r2SCAN+rVV10 predicts that the reaction AlHMe2 → AlHMe* + Me* (AlHMe2 = hydridodimethylaluminium) on clean Cu(111) (0.88 nm² surface unit cell) has an Al–C separation at the saddle point for the bond that breaks of 2.89 Å and a lower limit of the transition-state imaginary frequency of 64 cm-1.
r2SCAN+rVV10 predicts that the reaction Al(CH3)3(g) + H* → Al(CH3)2* + CH4(g) (exchange with a surface group; the two bonds swap partners) at a surface C atom at a step's edge on H-passivated 4H-SiC(0001) surface with bilayer steps (surface cell area 2.62 nm²) has a R(Al-C) in the transition-state geometry, new bond of 3.31 Å, a R(C-H) in the transition-state geometry, new bond of 1.28 Å, a R(Al-C) in the transition-state geometry, bond broken of 2.16 Å, a R(C-H) in the transition-state geometry, bond broken of 1.68 Å and a lower bound on the TS imaginary frequency of 865 cm-1.